DFT results

orthorhombic ordered W0.5Mo0.5O2 (Cmmm); r2SCAN+U; density 8.08 g/cm³; energy above competing phases -52 meV/atom
monoclinic ordered Mg0.2Zn0.8O (Cm), temperature: 300; DFT-r2SCAN; lattice thermal conductivity in its best direction at 300 K by the Boltzmann equation in r2SCAN 27.71 W/(m K); mean lattice thermal conductivity with one isotope of each element at 300 K by the Boltzmann equation in r2SCAN 25.89 W/(m K); share of the heat-carrying phonons' scattering that is by four-phonon collisions at 300 K by the Boltzmann equation in r2SCAN 9.1 %; free path beyond which half of the heat is carried at 300 K by the Boltzmann equation in r2SCAN 140.2 nm; lattice thermal conductivity along a at 300 K by the Boltzmann equation in r2SCAN 21.92 W/(m K); lattice thermal conductivity along b at 300 K by the Boltzmann equation in r2SCAN 27.71 W/(m K)
monoclinic CaBi4O9 (P2/c), (100) face; r2SCAN+rVV10; surface energy 0.8 J/m2
D03-ordered Fe3Co; r2SCAN, Reuss's bound at 300 K; Reuss bulk modulus at 300 K by r2SCAN 186.1 GPa